Simulation summary

| formula | functional | remark | reaction energy (each species adsorbed separately) [eV] |
|---|---|---|---|
| step in which adsorbed CH3C(C)CCH2 and adsorbed O react to give adsorbed CH3C(C)CCH and adsorbed OH on Ru(0001) | RPBE//rev-vdW-DF2 | not checked against measurements | 0.41 |
| the reaction Mo(CO)2* → Mo(CO)* + CO* on Mo(321) | r2SCAN+rVV10//rev-vdW-DF2 | this method puts whole depositions too far uphill | 0.29 |